Computed values

When CdZn4SSe4 (I-4m2, #119) is calculated with r²SCAN, the theoretical band gap is 1.67 eV.
We ran PBEsol on Zn2Sn (Fm-3m, #225) and found that its theoretical band gap is 0.00 eV.
When BaPtSe6 (P-1, #2) is calculated with HSE06, the theoretical band gap is 1.20 eV.
We ran DD-r2SCANH on BaNbSbO6 (Cm) and found that its theoretical band gap is 5.89 eV.